First-principles data

| crystal | system | method | remark | ε(0/-1) − E_VBM, a-Si3N4 [eV] | ε(-1/-2) − E_VBM, a-Si3N4 [eV] |
|---|---|---|---|---|---|
| O vacancy near the interface of SiO2 on Si3N4 (model 2) | 1.3 Å deep in the a-SiO2 layer measured from interface 1, bonded to 2 Si | r2SCAN | one site in one model; includes a wider rearrangement of the stack; the same calculation in HSE06 missed its lab check | 2.54 | 3.20 |